Calculated properties

- MoW2Se3Te3 (P3m1), at 3 GPa: HSE06 hybrid DFT theoretical band-gap energy 0.00 eV